Calculated properties

Sc4SiN3 in C2/m by DFT-HSE06 => formation energy -1.66 eV per atom
chalcopyrite CuBSe2 by DFT-r2SCAN => density 5.71 g/cm³, energy above competing phases 42 meV/atom, cohesive energy 3.97 eV/atom
CsCu2P in I41/amd, (101) surface by r2SCAN+rVV10 => surface energy 0.36 J/m²
CdSnGeAsP in P1 by DFT-r2SCAN => formation energy -0.05 eV per atom
NaInSe2 in #166 by r2SCAN+rVV10 => density 5.19 g/cm³, energy above competing phases -63 meV/atom, cohesive energy 3.31 eV/atom
CoSeS in P213 by DFT-r2SCAN => shear modulus 60 GPa, Young's modulus 152 GPa
Na2MgSiO4 in #7 by DFT-r2SCAN => density 2.68 g/cm³, energy above competing phases -9 meV/atom, cohesive energy 5.16 eV/atom
CaSb4Te7 in #164 by r2SCAN+rVV10 => volume 32.9 Å³ per atom
Zn5TeSe4 in #156 by r2SCAN+rVV10 => net magnetic moment 0.00 μB per atom
α-Li3VF6 by r2SCAN+U (remark: the magnetic order is undecided) => largest atomic moment 1.53 μB, magnetisation 0.23 T, lead of parallel spins over the best other order 0.0 meV per magnetic atom
Ti2CoNi in P4/mmm by DFT-r2SCAN => formation energy -0.37 eV per atom
Nb2BS MAX phase by DFT-r2SCAN => density 6.68 g/cm³, energy above competing phases -13 meV/atom, cohesive energy 6.50 eV/atom, states at Fermi level 0.32 per eV per atom